Calculations on dicobalt hexacarbonyl tert-butylacetylene adsorbed on bare TiN(100) (coverage 0.56 per nm², intact) with vdW-DF2 (remark: partly dissociated, with a bond stretched by over 18%) yield a shortest O-Ti bond length between adsorbate and surface of 2.31 Å.